r2SCAN run on MnIn2O4 (Fd-3m) finished: maximum local spin moment = 4.520 μ_B
PBE run on Ge3Si3N8 (No. 174), (0001) plane strained biaxially by +0.5% finished: mean atomic volume = 12 Å³/atom